Calculated properties

Calculations on Ba5PtAg (space group P21/m) with r2SCAN yield a silver electric field gradient (V_zz) of -6.01 ×10²¹ V/m² and an asymmetry parameter of the electric field gradient at Ag of 0.22.

With r2SCAN+rVV10, we obtain for Cs5HI4 (space group I4) a hydrogen electric field gradient (V_zz) of -0.012 ×10²¹ V/m², an asymmetry parameter of the electric field gradient at H of 0.00, a magnitude of C_Q(H) of 0.0008 MHz, a highest zero-field quadrupole resonance frequency of the H nuclei of 0.0006 MHz, an iodine electric field gradient (V_zz) of -2.04 ×10²¹ V/m² and an asymmetry parameter of the electric field gradient at I of 0.73.

With r2SCAN, we obtain for La2Pd3PtAs4 (space group P-4m2) a lanthanum electric field gradient (V_zz) of -2.62 ×10²¹ V/m², an asymmetry parameter of the electric field gradient at La of 0.43, a magnitude of C_Q(La) of 13.0 MHz and a highest zero-field quadrupole resonance frequency of the La nuclei of 2.74 MHz.

Calculations on CoMnSeO6 (space group C2/c) with r2SCAN+U yield a cobalt electric field gradient (V_zz) of -1.85 ×10²¹ V/m², an asymmetry parameter of the electric field gradient at Co of 0.41, a magnitude of C_Q(Co) of 18.7 MHz, a highest zero-field quadrupole resonance frequency of the Co nuclei of 3.95 MHz, a manganese electric field gradient (V_zz) of -4.56 ×10²¹ V/m² and an asymmetry parameter of the electric field gradient at Mn of 0.33.

With r2SCAN+U+rVV10, we obtain for RbTlFeCl4 (space group P-1) a rubidium electric field gradient (V_zz) of -3.74 ×10²¹ V/m², an asymmetry parameter of the electric field gradient at Rb of 0.27, a magnitude of C_Q(Rb) of 12.1 MHz, a highest zero-field quadrupole resonance frequency of the Rb nuclei of 6.10 MHz, a thallium electric field gradient (V_zz) of -2.75 ×10²¹ V/m² and an asymmetry parameter of the electric field gradient at Tl of 0.50.

With r2SCAN, we obtain for CaGaIrO6 (space group P-31c) a calcium electric field gradient (V_zz) of -1.27 ×10²¹ V/m², an asymmetry parameter of the electric field gradient at Ca of 0.59, a magnitude of C_Q(Ca) of 1.26 MHz, a highest zero-field quadrupole resonance frequency of the Ca nuclei of 0.259 MHz, a gallium electric field gradient (V_zz) of 1.89 ×10²¹ V/m² and an asymmetry parameter of the electric field gradient at Ga of 0.58.

Calculations on Sr2Au4Ge3Bi (space group P-4m2) with r2SCAN yield a strontium electric field gradient (V_zz) of 1.75 ×10²¹ V/m², an asymmetry parameter of the electric field gradient at Sr of 0.29, a magnitude of C_Q(Sr) of 12.9 MHz, a highest zero-field quadrupole resonance frequency of the Sr nuclei of 2.13 MHz, a bismuth electric field gradient (V_zz) of -26.6 ×10²¹ V/m² and an asymmetry parameter of the electric field gradient at Bi of 0.00.

With r2SCAN, we obtain for Hf3Zr3IrBi2 (space group P-62m) a hafnium electric field gradient (V_zz) of -13.7 ×10²¹ V/m², an asymmetry parameter of the electric field gradient at Hf of 0.56, a magnitude of C_Q(Hf) of 1118 MHz, a highest zero-field quadrupole resonance frequency of the Hf nuclei of 232 MHz, a zirconium electric field gradient (V_zz) of 6.70 ×10²¹ V/m² and an asymmetry parameter of the electric field gradient at Zr of 0.77.

Calculations on Rb2BaNp2S7 (space group I4/mmm) with r2SCAN+rVV10 yield a rubidium electric field gradient (V_zz) of -0.55 ×10²¹ V/m², an asymmetry parameter of the electric field gradient at Rb of 0.21, a magnitude of C_Q(Rb) of 1.78 MHz, a highest zero-field quadrupole resonance frequency of the Rb nuclei of 0.894 MHz, a barium electric field gradient (V_zz) of -1.49 ×10²¹ V/m² and an asymmetry parameter of the electric field gradient at Ba of 0.29.

Calculations on Zr3AlB4 (space group Pmmm) with r2SCAN yield an aluminum electric field gradient (V_zz) of -0.64 ×10²¹ V/m², an asymmetry parameter of the electric field gradient at Al of 0.35, a magnitude of C_Q(Al) of 2.26 MHz and a highest zero-field quadrupole resonance frequency of the Al nuclei of 0.663 MHz.

Calculations on Eu4B4O11F2 (space group C2/c) with r2SCAN yield a fluorine electric field gradient (V_zz) of -2.11 ×10²¹ V/m² and an asymmetry parameter of the electric field gradient at F of 0.58.

With r2SCAN, we obtain for La2CuAl3 (space group Fmmm) a copper electric field gradient (V_zz) of 6.81 ×10²¹ V/m², an asymmetry parameter of the electric field gradient at Cu of 0.04, a magnitude of C_Q(Cu) of 36.2 MHz and a highest zero-field quadrupole resonance frequency of the Cu nuclei of 18.1 MHz.

Calculations on WMo3Se2S6 (space group P-6m2) with r2SCAN+rVV10 yield a tungsten electric field gradient (V_zz) of -13.7 ×10²¹ V/m², an asymmetry parameter of the electric field gradient at W of 0.00, a selenium electric field gradient (V_zz) of -6.77 ×10²¹ V/m² and an asymmetry parameter of the electric field gradient at Se of 0.00.

With r2SCAN, we obtain for MgGaIO6 (space group P-31c) an oxygen electric field gradient (V_zz) of 13.6 ×10²¹ V/m², an asymmetry parameter of the electric field gradient at O of 0.70, a magnitude of C_Q(O) of 8.44 MHz and a highest zero-field quadrupole resonance frequency of the O nuclei of 2.35 MHz.

With r2SCAN, we obtain for Y6PN2S2 (space group C2/m) a phosphorus electric field gradient (V_zz) of 1.82 ×10²¹ V/m², an asymmetry parameter of the electric field gradient at P of 0.93, a nitrogen electric field gradient (V_zz) of -0.69 ×10²¹ V/m², an asymmetry parameter of the electric field gradient at N of 0.01, a magnitude of C_Q(N) of 0.339 MHz and a highest zero-field quadrupole resonance frequency of the N nuclei of 0.255 MHz.

Calculations on Cs3FeO4 (space group Imm2) with r2SCAN+U yield an iron electric field gradient (V_zz) of -10.2 ×10²¹ V/m² and an asymmetry parameter of the electric field gradient at Fe of 0.71.